1. Ba2TiRuO6 in P4/mmm, Bi substituting for Ti, 1 in 4: SevenNet-0 (machine-learned potential) substitutional energy 7.02 eV
2. LiSbSe2, substitutional Cl impurity at the Se site (Cl_Se) (6-fold site) in a sheet, 1 in 16: GGA-PBE (remark: doubtful: it includes the strain energy of another functional's geometry) substitutional energy -0.66 eV
3. β-germanium nitride in P6_3/m, #176, substitutional O impurity at the N site (O_N) (site 1 of 2), 1 in 16: MACE-MPA-0 (machine-learned potential) substitutional energy -1.79 eV
4. Mg2TiGeO6 in R3, #146, substitutional In impurity at the Ti site (In_Ti), 1 in 4: GGA-PBEsol substitutional energy 6.93 eV
5. rosiaite (lead metaantimonate), substitutional W impurity at the Sb site (W_Sb), 1 in 12: r²SCAN+rVV10 substitutional energy -1.60 eV
6. Ge2STe in Cm, #8, substitutional Cu impurity at the Ge site (Cu_Ge) (site 4 of 4), 1 in 16: r²SCAN (remark: doubtful: it includes the strain energy of another functional's geometry) substitutional energy 0.12 eV
7. Si4CGe3 in Amm2, #38, substitutional P impurity at the C site (P_C), 1 in 4: GGA-PBE substitutional energy -2.70 eV
8. Ge3Si3N8 in R3, O substituting for N (next to 3 Ge), 1 in 16: GGA-PBE (remark: doubtful: it includes the strain energy of another functional's geometry) substitutional energy -0.14 eV
9. Nb4S3Se5 in P3m1, Br substituting for Se (site 5 of 5), 1 in 15: DFT-LDA (remark: doubtful: it includes the strain energy of another functional's geometry) substitutional energy -0.75 eV
10. Heusler ScCu2In, substitutional Pb impurity at the In site (Pb_In), 1 in 8: GGA-PBE (remark: doubtful) substitutional energy 0.56 eV
11. polar orthorhombic hafnium oxide in Pca2_1, #29, substitutional Ti impurity at the Hf site (Ti_Hf), 1 in 8: PET-OMat-S (machine-learned potential) substitutional energy 1.96 eV
12. B1 scandium nitride, substitutional Ta impurity at the Sc site (Ta_Sc), 1 in 16: GGA-PBE substitutional energy 0.49 eV
13. GaAlSbBi in R3m, Se substituting for Sb, 1 in 7: rev-vdW-DF2 (remark: doubtful: it includes the strain energy of another functional's geometry) substitutional energy -0.55 eV
14. NbMoS4 in Cm, #8, substitutional Te impurity at the S site (Te_S) (site 3 of 4), 1 in 24: optB88-vdW (remark: doubtful: it includes the strain energy of another functional's geometry) substitutional energy 1.25 eV
15. Ga5P2As3 in R3m, C substituting for P (site 2 of 2), 1 in 8: GGA-PBEsol substitutional energy 2.84 eV
16. Sn2GeSi5 in R3m, #160, substitutional Bi impurity at the Si site (Bi_Si) (next to 4 Si), 1 in 20: GGA-PBEsol substitutional energy 0.95 eV
17. MnGa4 in R-3m, #166, substitutional Sn impurity at the Ga site (Sn_Ga), 1 in 24: PET-OMat-S (machine-learned potential) substitutional energy 0.76 eV
18. lithium calcium silicate in I-42m, #121, substitutional Ge impurity at the Si site (Ge_Si), 1 in 4: MACE-MPA-0 (machine-learned potential) substitutional energy 3.51 eV
19. Bi2Sb2Se3Te3 in R3m, Br substituting for Te (site 2 of 3), 1 in 12: r²SCAN+D3(BJ) substitutional energy 0.03 eV
20. YNbSe4 in P2/m, #10, substitutional Mo impurity at the Nb site (Mo_Nb), 1 in 4: rev-vdW-DF2 substitutional energy 1.73 eV
21. Cd4Se3Te in P3m1, #156, substitutional Sb impurity at the Cd site (Sb_Cd) (site 2 of 4), 1 in 16: PET-OMat-S (machine-learned potential) substitutional energy 1.69 eV
22. ScTaB4 in Pmmm, Nb substituting for Sc, 1 in 4: GGA-PBEsol substitutional energy 0.78 eV
23. 15R-zinc sulfide, substitutional Se impurity at the S site (Se_S) (site 4 of 5), 1 in 20: MACE-MPA-0 (machine-learned potential) substitutional energy 0.27 eV
24. silicon in Ia-3, #206, substitutional As (As_Si), 1 in 32: DFT-LDA (remark: doubtful: it includes the strain energy of another functional's geometry) substitutional energy 0.22 eV